First-principles data

Calculations on the point defect As(i) in 3C-SiC (space group F-43m, no. 216) (charge +5, no free-carrier scattering, 1e20 defects/cm³) with r2SCAN + T-matrix and Boltzmann transport (remark: this method missed its lab check on dopants that give free carriers; the defect's scattering is probably a little low; may not be converged in the phonon mesh) yield a lattice thermal conductivity at room temperature with defect scattering from force-constant changes only (defect mass neglected) of 266 W/(m K).